Simulation summary

1. amorphous SiO2 surface with an OH density of 4.1 nm⁻², reaction O-[C3H9Si]* + GaCl3 → O-GaCl2* + [C3H9Si]Cl at a full inhibitor layer of (dimethylamino)trimethylsilane (bound by SiMe3(NMe2) + H* → SiC3H9* + C2H7N; 2.8 per nm²), less one molecule per cell,, 1.45 nm² supercell, gas pressure 10 Pa: transition-state theory on ωB97M-V//r²SCAN+rVV10 (remark: not checked against measurements; one patch of a glass that a learned potential made; the slab has a lower form; with estimated vibrations) log k (base 10, k in s⁻¹) for the surface reaction from the adsorbed state at 250 °C -1.7
2. amorphous HfO2 with 6.7 OH per nm², reaction [C4H7O2]* + Hf(NMe2)4 → NMe2* + [C4H7O2]Hf(NMe2)3* (Hf(NMe2)4 = tetrakis(dimethylamido)hafnium) at a full inhibitor layer of butanoic acid (bound by nPrCOOH + OH* → C4H7O2* + H2O; 5.0 per nm²), less one molecule per cell,, 1.19 nm² cell, gas at 10 Pa: transition-state theory on ωB97M-V//r²SCAN+rVV10 (remark: not checked against measurements; a higher saddle may lie on the way; from a constrained structure, not a true saddle; one patch of a glass that a learned potential made; with estimated vibrations) log k (base 10, k in s⁻¹) for the surface reaction from the adsorbed state at 250 °C -19.7
3. bare Cu(110), reaction MoCl5 → MoCl5* (between the inhibitors) at a full inhibitor layer of butanethiol (bound by BuSH → C4H9S* + ½ H2; 5.6 per nm²), less one molecule per cell,, 1.08 nm² cell, gas at 10 Pa: transition-state theory on optB88-vdW//r²SCAN+rVV10 (remark: not checked against measurements; from a constrained structure, not a true saddle; the adsorbed precursor is ionized, so this holds only at about one per cell; the inhibitors move aside, over an unknown barrier; the top may be a constrained point on the way into the layer; with estimated vibrations) log k (base 10, k in s⁻¹) for the surface reaction from the adsorbed state at 400 °C 8.5
4. Ru(0001) (clean surface), reaction [C9H21NO3Si]H* + Ru(EtCp)2 → [C9H21NO3Si]Ru(EtCp)* + EtCpH (Ru(EtCp)2 = bis(ethylcyclopentadienyl)ruthenium) at a full inhibitor layer of (3-aminopropyl)triethoxysilane (bound by APTES → SiC9H22NO3* + ½ H2; 1.3 per nm²), 1.57 nm² supercell, gas pressure 10 Pa: transition-state theory on optB88-vdW//r²SCAN+rVV10 (remark: not checked against measurements; from a constrained structure, not a true saddle; with estimated vibrations) log k (base 10, k in s⁻¹) for the surface reaction from the adsorbed state at 250 °C -10.1
5. W(110) (clean surface), reaction HfCp(NMe2)3 → C11H22HfN3* + H* (by C-H scission; HfCp(NMe2)3 = (cyclopentadienyl)tris(dimethylamido)hafnium) at a full inhibitor layer of ethanethiol (bound by EtSH → C2H5S* + ½ H2; 6.1 per nm²), 1.48 nm² supercell, gas pressure 10 Pa: transition-state theory on r²SCAN+rVV10 (remark: not checked against measurements; an unconfirmed saddle; with estimated vibrations) log k (base 10, k in s⁻¹) for the surface reaction from the adsorbed state at 250 °C -16.8
6. clean TiN(100), reaction Ru(EtCp)(NC4H4) → Ru(NC4H4)* + EtCp* (Ru(EtCp)(NC4H4) = (ethylcyclopentadienyl)(pyrrolyl)ruthenium), 1.16 nm² supercell, gas pressure 10 Pa: transition-state theory on rev-vdW-DF2//r²SCAN+rVV10 (remark: this method missed its lab check on sticking probabilities; a lower, reacted state exists; crowded by its periodic images; with estimated vibrations) log k (base 10, k in s⁻¹) for the surface reaction from the adsorbed state at 250 °C -1.7